At the r2SCAN+D3(BJ) level, SrCl2 [R-3m] shows a second-order elastic constant C33 of 16.33 GPa, a second-order elastic constant C44 of 6.91 GPa and a ν_VRH of 0.313. Measurements on SrCl2 (fluorite, Fm-3m) find a Poisson's ratio of 0.328 (300 K, Hill average from single-crystal constants, resonance).
At the GGA-PBEsol level, Nb3Al2Mo4 [P-3m1] shows a second-order elastic constant C33 of 335.8 GPa, a second-order elastic constant C44 of 65.66 GPa, a ν_VRH of 0.337, a longitudinal wave velocity of the polycrystalline aggregate of 5.934 km s⁻¹, a transverse sound velocity vt of the polycrystalline aggregate of 2.944 km s⁻¹ and an elastic Debye temperature θD of 390.2 K.
According to r²SCAN, NbAuGa [P-6m2] has a second-order elastic constant C33 of 242.3 GPa, a second-order elastic constant C44 of 81.75 GPa, a Γ-point frequency of the computational cell's topmost phonon branch of 229.6 cm⁻¹, a ν_VRH of 0.329, a longitudinal wave velocity of the polycrystalline aggregate of 4.694 km s⁻¹ and a transverse sound velocity vt of the polycrystalline aggregate of 2.369 km s⁻¹.
According to GGA-PBEsol, Y5NiSe4 [I4/m] has a second-order elastic constant C33 of 182.9 GPa, a second-order elastic constant C44 of 29.88 GPa, a ν_VRH of 0.274, a longitudinal wave velocity of the polycrystalline aggregate of 4.789 km s⁻¹, a transverse sound velocity vt of the polycrystalline aggregate of 2.672 km s⁻¹ and an elastic Debye temperature θD of 312.4 K.
At the r2SCAN+D3(BJ) level, ZrSe2 [R-3m] (on the lattice of SnSe2) shows a second-order elastic constant C33 of 30.64 GPa, a second-order elastic constant C44 of 4.38 GPa and a ν_VRH of 0.264.
According to GGA-PBEsol, Al4InN2As3 [I-4m2] has a second-order elastic constant C33 of 101.4 GPa, a second-order elastic constant C44 of 44.90 GPa, a ν_VRH of 0.341, an empirically estimated Vickers hardness of 5.128 GPa, a longitudinal wave velocity of the polycrystalline aggregate of 5.594 km s⁻¹ and a transverse sound velocity vt of the polycrystalline aggregate of 2.749 km s⁻¹.
At the BEEF-vdW level, Pd3ScIn2 [P4/mmm] shows a second-order elastic constant C33 of 137.7 GPa, a second-order elastic constant C44 of 43.30 GPa, a ν_VRH of 0.335, a longitudinal wave velocity of the polycrystalline aggregate of 4.096 km s⁻¹, a transverse sound velocity vt of the polycrystalline aggregate of 2.040 km s⁻¹ and an elastic Debye temperature θD of 257.6 K.
According to HSE, AlZnNi4Ti2 [P-3m1] (on the lattice of Hf2Ni4ZnAl) has a second-order elastic constant C33 of 150.0 GPa, a second-order elastic constant C44 of 2.44 GPa, a ν_VRH of 0.446, a longitudinal wave velocity of the polycrystalline aggregate of 4.470 km s⁻¹, a transverse sound velocity vt of the polycrystalline aggregate of 1.399 km s⁻¹ and an elastic Debye temperature θD of 195.7 K.
At the GGA-PBEsol level, LaRuFeSi2 [I-4m2] shows a second-order elastic constant C33 of 169.6 GPa, a second-order elastic constant C44 of 79.02 GPa, a ν_VRH of 0.262, a longitudinal wave velocity of the polycrystalline aggregate of 5.725 km s⁻¹, a transverse sound velocity vt of the polycrystalline aggregate of 3.253 km s⁻¹ and an elastic Debye temperature θD of 422.1 K.
According to GGA-PBEsol, GaIr3Mg2 [R-3m] (on the lattice of Mg2Co3Ga) has a second-order elastic constant C33 of 432.8 GPa, a second-order elastic constant C44 of 76.46 GPa, a ν_VRH of 0.403, a longitudinal wave velocity of the polycrystalline aggregate of 5.741 km s⁻¹, a transverse sound velocity vt of the polycrystalline aggregate of 2.311 km s⁻¹ and an elastic Debye temperature θD of 327.4 K.
At the GGA-PBEsol level, AlPbPt6 [P4/mmm] shows a second-order elastic constant C33 of 301.0 GPa, a second-order elastic constant C44 of 76.56 GPa, a ν_VRH of 0.357, a longitudinal wave velocity of the polycrystalline aggregate of 4.127 km s⁻¹, a transverse sound velocity vt of the polycrystalline aggregate of 1.946 km s⁻¹ and an elastic Debye temperature θD of 260.4 K.
At the r²SCAN level, HfTi2C [P6_3/mmc] shows a second-order elastic constant C33 of 233.9 GPa, a second-order elastic constant C44 of 56.30 GPa, a ν_VRH of 0.279, a longitudinal wave velocity of the polycrystalline aggregate of 5.500 km s⁻¹, a transverse sound velocity vt of the polycrystalline aggregate of 3.045 km s⁻¹ and an elastic Debye temperature θD of 406.6 K.
At the r²SCAN level, AlCd2AgTe4 [I-42m] shows a second-order elastic constant C33 of 55.38 GPa, a second-order elastic constant C44 of 21.64 GPa, a ν_VRH of 0.340, a longitudinal wave velocity of the polycrystalline aggregate of 3.428 km s⁻¹, a transverse sound velocity vt of the polycrystalline aggregate of 1.688 km s⁻¹ and an elastic Debye temperature θD of 176.1 K.
According to r²SCAN, Al4Ni2CuIr [R-3m] has a second-order elastic constant C33 of 355.3 GPa, a second-order elastic constant C44 of 75.33 GPa, a ν_VRH of 0.290, a longitudinal wave velocity of the polycrystalline aggregate of 6.119 km s⁻¹, a transverse sound velocity vt of the polycrystalline aggregate of 3.330 km s⁻¹ and an elastic Debye temperature θD of 476.4 K.
According to GGA-PBEsol, CrW2CN2 [I4/mmm] has a second-order elastic constant C33 of 530.5 GPa, a second-order elastic constant C44 of 109.0 GPa, a ν_VRH of 0.302, a longitudinal wave velocity of the polycrystalline aggregate of 6.613 km s⁻¹, a transverse sound velocity vt of the polycrystalline aggregate of 3.519 km s⁻¹ and an elastic Debye temperature θD of 550.1 K.
According to GFN1-xTB (tight binding), NbSi5C6 [P-4m2] has a second-order elastic constant C33 of 281.4 GPa, a second-order elastic constant C44 of 100.3 GPa, a ν_VRH of 0.276, a longitudinal wave velocity of the polycrystalline aggregate of 9.216 km s⁻¹, a transverse sound velocity vt of the polycrystalline aggregate of 5.124 km s⁻¹ and an elastic Debye temperature θD of 747.8 K.
At the rev-vdW-DF2 level, AlSbSe2Te [P3m1] shows a second-order elastic constant C33 of 53.46 GPa, a second-order elastic constant C44 of 11.83 GPa and a ν_VRH of 0.285.
According to optPBE-vdW, HfAl2ZnN4 [I-42m] has a second-order elastic constant C33 of 253.7 GPa, a second-order elastic constant C44 of 95.86 GPa, a ν_VRH of 0.306, a longitudinal wave velocity of the polycrystalline aggregate of 6.635 km s⁻¹, a transverse sound velocity vt of the polycrystalline aggregate of 3.505 km s⁻¹ and an elastic Debye temperature θD of 507.1 K.
According to GGA-PBEsol, Al4CoRu2 [P4/mmm] has a second-order elastic constant C33 of 293.6 GPa, a second-order elastic constant C44 of 79.05 GPa, a ν_VRH of 0.285, a longitudinal wave velocity of the polycrystalline aggregate of 6.736 km s⁻¹, a transverse sound velocity vt of the polycrystalline aggregate of 3.693 km s⁻¹ and an elastic Debye temperature θD of 508.8 K.
At the GGA-PBEsol level, La3Ag2NiSn3 [P-62m] shows a second-order elastic constant C33 of 106.5 GPa, a second-order elastic constant C44 of 42.84 GPa, a ν_VRH of 0.305, a longitudinal wave velocity of the polycrystalline aggregate of 3.858 km s⁻¹, a transverse sound velocity vt of the polycrystalline aggregate of 2.042 km s⁻¹ and an elastic Debye temperature θD of 236.0 K.
At the r²SCAN level, LaGeNbO6 [P-31c] shows a second-order elastic constant C33 of 180.8 GPa, a second-order elastic constant C44 of 55.41 GPa, a ν_VRH of 0.333, a longitudinal wave velocity of the polycrystalline aggregate of 6.397 km s⁻¹, a transverse sound velocity vt of the polycrystalline aggregate of 3.200 km s⁻¹ and an elastic Debye temperature θD of 451.8 K.
According to r²SCAN, HfV5Cr2 [I4/mmm] has a second-order elastic constant C33 of 270.0 GPa, a second-order elastic constant C44 of 15.52 GPa, a ν_VRH of 0.424, a longitudinal wave velocity of the polycrystalline aggregate of 5.264 km s⁻¹, a transverse sound velocity vt of the polycrystalline aggregate of 1.913 km s⁻¹ and an elastic Debye temperature θD of 270.3 K.
According to r²SCAN, ordered Sn0.5Ge0.5S2 [P-42c] has a second-order elastic constant C33 of 44.07 GPa, a second-order elastic constant C44 of 25.08 GPa, a ν_VRH of 0.300, a longitudinal wave velocity of the polycrystalline aggregate of 3.642 km s⁻¹, a transverse sound velocity vt of the polycrystalline aggregate of 1.946 km s⁻¹ and an elastic Debye temperature θD of 220.1 K.
At the r²SCAN level, Ti2Ru2Co2ZnAl [P-4m2] shows a second-order elastic constant C33 of 330.3 GPa, a second-order elastic constant C44 of 101.0 GPa, a ν_VRH of 0.301, a longitudinal wave velocity of the polycrystalline aggregate of 6.449 km s⁻¹, a transverse sound velocity vt of the polycrystalline aggregate of 3.441 km s⁻¹ and an elastic Debye temperature θD of 487.2 K.